TiNaS4 in C2/c by a fit to the RPA's screening (on r2SCAN's bands) => inverse screening length 1.19 Å⁻¹
lithium digermanate (Li2Ge2O5) in Ccc2 by a fit to the RPA's screening (on r2SCAN's bands) => inverse screening length 1.33 Å⁻¹